formula; space group; functional; bulk modulus B [GPa]
Ag2ZnSi2; C2/m; PET-OMAD-S (machine-learned potential); 93